First-principles data

r²SCAN predicts that a dilute O solute in Hf7N8 in P-1 has an enthalpy of solution of O substituting for N of -3.67 eV, an E_sol(O_N) at the solubility limit of 1.04 eV and a volume change per O atom substituting for N of 0.0 Å3. r²SCAN predicts that a dilute solid solution of oxygen in Ti2Sc2N3 in R-3m has an enthalpy of solution of O substituting for N of -6.86 eV, an E_sol(O_N) at the solubility limit of 0.15 eV and a volume change per O atom substituting for N of -1.8 Å3. r²SCAN gives a dilute O solute in TiWN2 in P63/mmc an enthalpy of solution of O substituting for N of -1.68 eV, an E_sol(O_N) at the solubility limit of 1.85 eV and a volume change per O atom substituting for N of 0.5 Å3. r²SCAN gives a dilute solid solution of oxygen in TiHf5N6 in C2/m an enthalpy of solution of O substituting for N of -4.07 eV, an E_sol(O_N) at the solubility limit of 1.18 eV and a volume change per O atom substituting for N of 1.0 Å3. r²SCAN gives a dilute solid solution of oxygen in HfY4N5 in R-3m an enthalpy of solution of O substituting for N of -7.08 eV, an E_sol(O_N) at the solubility limit of -0.49 eV and a volume change per O atom substituting for N of -2.3 Å3. r²SCAN predicts that a dilute solid solution of oxygen in Hf2Lu2N3 in R-3m has an enthalpy of solution of O substituting for N of -6.38 eV, an E_sol(O_N) at the solubility limit of -0.19 eV and a volume change per O atom substituting for N of -1.6 Å3. r²SCAN predicts that a dilute O solute in Hf2N in Pnnm has an enthalpy of solution of O substituting for N of -5.37 eV, an E_sol(O_N) at the solubility limit of 0.27 eV and a volume change per O atom substituting for N of -0.3 Å3. r²SCAN predicts that a dilute solid solution of oxygen in Zr6Tb6N11 in R-3m has an enthalpy of solution of O substituting for N of -6.61 eV, an E_sol(O_N) at the solubility limit of 0.19 eV and a volume change per O atom substituting for N of -1.7 Å3. r²SCAN gives a dilute solid solution of oxygen in Zr24N31 in R3 an enthalpy of solution of O substituting for N of -2.97 eV, an E_sol(O_N) at the solubility limit of 1.15 eV and a volume change per O atom substituting for N of 0.3 Å3. r²SCAN gives a dilute solid solution of oxygen in Ti4Sc5N7 in C2/m an enthalpy of solution of O substituting for N of -6.72 eV, an E_sol(O_N) at the solubility limit of 0.29 eV and a volume change per O atom substituting for N of -1.3 Å3. r²SCAN gives a dilute solid solution of oxygen in Ta3TiLiN5 in C2 an enthalpy of solution of O substituting for N of -5.34 eV, an E_sol(O_N) at the solubility limit of -0.27 eV and a volume change per O atom substituting for N of -0.9 Å3. r²SCAN gives a dilute solid solution of oxygen in Zr2Tb4N5 in P3m1 an enthalpy of solution of O substituting for N of -6.21 eV, an E_sol(O_N) at the solubility limit of 0.71 eV and a volume change per O atom substituting for N of -2.5 Å3. r²SCAN predicts that a dilute solid solution of oxygen in TiSc4N4 in I4/m has an enthalpy of solution of O substituting for N of -6.35 eV, an E_sol(O_N) at the solubility limit of 0.66 eV and a volume change per O atom substituting for N of -0.8 Å3. r²SCAN gives a dilute O solute in Sc2ZrN3 in P63/mmc an enthalpy of solution of O substituting for N of -6.84 eV, an E_sol(O_N) at the solubility limit of -0.63 eV and a volume change per O atom substituting for N of -0.8 Å3. r²SCAN gives a dilute solid solution of oxygen in TiTh4N5 in Pmmn an enthalpy of solution of O substituting for N of -5.36 eV, an E_sol(O_N) at the solubility limit of 0.66 eV and a volume change per O atom substituting for N of -1.9 Å3. r²SCAN gives a dilute solid solution of oxygen in NaCl-type GdN an enthalpy of solution of O substituting for N of -7.10 eV, an E_sol(O_N) at the solubility limit of -0.33 eV and a volume change per O atom substituting for N of -1.6 Å3.